Calculated properties

According to PBEsol, the (102)[010] STGB in rutile TiO<sub>2</sub> (remark: from thin grains and few k-points, so it can be tenths of an eV off; may depend on the cell's size) has a topmost occupied level with respect to the bulk VBM of -0.08 eV and a lowest unoccupied state relative to the bulk CB minimum of 0.10 eV. According to PBEsol, the Σ3 (110) twist grain boundary in rock-salt MgO (remark: from thin grains and few k-points, so it can be tenths of an eV off; the two grains' band edges are offset, which narrows the gap) has a topmost occupied level with respect to the bulk VBM of 0.24 eV and a lowest unoccupied state relative to the bulk CB minimum of -1.35 eV.